Computed values

| compound | symmetry | case | method | remark | result |
|---|---|---|---|---|---|
| AuRu$_2$Y$_3$ | P4/mmm | Cd-for-Au substitution (Cd$_{\mathrm{Au}}$), 1-in-4 replacement | HISS | - | electronic density of states near the Fermi level (within about 0.4 eV) 0.422 states/eV per atom |
| In$_4$Pd$_4$Mg$_5$ | P$\bar{1}$ | neutral Pd-on-In antisite defect (Pd$_{\mathrm{In}}$), calculated in a cell of 26 atoms | PBEsol | - | electronic density of states near the Fermi level (within about 0.4 eV) 0.319 states/eV per atom |
| GaZnCuY$_3$Mg$_3$ | P3 | neutral interstitial Y (Y$_{\mathrm{i}}$), calculated in a cell of 27 atoms | r²SCAN | - | electronic density of states near the Fermi level (within about 0.4 eV) 0.600 states/eV per atom |
| MoSi2-type PdTi$_2$ | - | Mg-for-Pd substitution (Mg$_{\mathrm{Pd}}$), 1-in-9 replacement | r2SCAN+SOC | - | electronic density of states near the Fermi level (within about 0.4 eV) 0.724 states/eV per atom |
| Pd$_2$Si | P31m | In-for-Si substitution (In$_{\mathrm{Si}}$) (site 2 of 2), 1-in-9 replacement | HSE06 | - | electronic density of states near the Fermi level (within about 0.4 eV) 0.202 states/eV per atom |
| Sc$_4$CSe$_3$ | Cmmm | neutral interstitial Se (Se$_{\mathrm{i}}$), calculated in a cell of 32 atoms | r2SCAN+D3(BJ)-ATM | - | electronic density of states near the Fermi level (within about 0.4 eV) 0.330 states/eV per atom |
| Fe$_9$O$_{10}$ | P$\bar{1}$ | neutral interstitial Fe (Fe$_{\mathrm{i}}$), calculated in a cell of 38 atoms | SCAN+rVV10 | not the ground state | electronic density of states near the Fermi level (within about 0.4 eV) 0.359 states/eV per atom; spin polarization near the Fermi level -99.95 %; net spin magnetisation per cell 78 Bohr magnetons; maximum spin magnetic moment on a single atom 3.763 Bohr magnetons |
| Sr2TiMoO6 | P4/mmm | - | HSE06 | doubtful: a missing or small moment may come from starting with too little spin, or none | electronic density of states near the Fermi level (within about 0.4 eV) 0.206 states/eV per atom |